Calculated properties

Compound, Space group, System, Functional, Remark, Result
monoclinic HfO2, P21/c, "interstitial Cu, net spin 0 μB at charge +3 and 1 μB at charge +2", r²SCAN, "the host also self-traps holes; such barriers missed their lab check, and real ones can be far lower", "classical h⁺ capture barrier (CCD curve crossing, q_initial = +2) 0.09 eV; Marcus barrier for valence-band hole capture by the +2 charge state 0.10 eV"
β-Si3N4, -, "Se at the N position, N site type: 3 × Si at mean 1.73 Å, spin polarization 1 μB at q = +2 and 0 μB at q = +1, metastable minimum used for q = +1", HISS, "such barriers missed their lab check, and real ones can be far lower", "classical h⁺ capture barrier (CCD curve crossing, q_initial = +1) 0.01 eV; Marcus barrier for valence-band hole capture by the +1 charge state 0.01 eV"